Calculated properties

Hf2YCa3As6 (#12), (010)-oriented surface, 11.9 Å thick film | r2SCAN+SOC | work function Φ 4.65 eV
Al6RhIr3 (#156) | r²SCAN | a-axis lattice constant 4.171 Å | c-axis length 10.25 Å